Simulation summary

| formula | symmetry | method | remark | result |
|---|---|---|---|---|
| Si2CN4 | Aea2 | r2SCAN+D4 | without LO-TO splitting | highest Γ-point phonon frequency 2341 cm⁻¹ |
| In3Al2P3As2 | R3m | r2SCAN meta-GGA | - | average volume per atom 24.6 Å³/atom |